compound; space group; system; functional; remark; d(Ta–N) of the most stretched bond at tensile strain ε = 17.5% [Å]; d(Ta–N) of the most stretched bond at tensile strain ε = 20% [Å]; d(Ta–N) of the most stretched bond at tensile strain ε = 22.5% [Å]; d(Ta–N) of the most stretched bond at tensile strain ε = 25% [Å]; d(Ta–N) of the most stretched bond at tensile strain ε = 27.5% [Å]; d(Ta–N) of the most stretched bond at tensile strain ε = 30% [Å]
tantalum nitride; P6̄m2, No. 187; WC prototype, tensile loading in the [0001] direction at fixed hydrostatic pressure P = 4 GPa, other stresses relaxed, stress and strain referenced to equilibrium at P; r2SCAN; past the first instability in r2SCAN; 2.367; 2.391; 2.417; 2.442; 2.469; 2.496